Calculated properties

With r2SCAN+rVV10, we obtain for C$_{12}$H$_{12}$N$_{10}$O$_{10}$S$_2$Zn (P$\bar{1}$, #2) a K/μ of 2.35, a longitudinal sound velocity of 3.83 km s⁻¹, a transverse speed of sound of 2.00 km s⁻¹, a Debye sound velocity v$_D$ of 2.23 km s⁻¹, a Debye temp. of 302 K and a minimum phonon thermal conductivity of 0.90 W m-1 K-1.
Calculations on Sc$_6$Fe$_2$Ge (Immm, #71) with DFT (r2SCAN) yield a shortest Fe–Fe distance of 2.14 Å, a closest Sc–Fe contact distance of 2.60 Å and a closest Sc–Ge contact distance of 2.86 Å.